optB88-vdW predicts that a neutral vacant O site (VO) (next to 1 Hf and 1 Ti) in Ba3HfTi2O9 in Cmm2, No. 35 (30-atom cell, from the pure elements) (remark: doubtful: it includes the strain energy of another functional's geometry) has an E_form of 6.81 eV. WC predicts that GaInO3 (11-20) in R3c, No. 161 (10.5 Å film) has an electron affinity (EA) of 5.56 eV. PBE gives the (11-20) surface of GeSnPCl in R3m (7.8 Å film) an ionization energy of 4.63 eV. HSE06+D3(BJ) predicts that a two-dimensional crystal of InTe (indium monotelluride) in P-6m2, No. 187 (1 layer) has an electron affinity (EA) of 3.53 eV.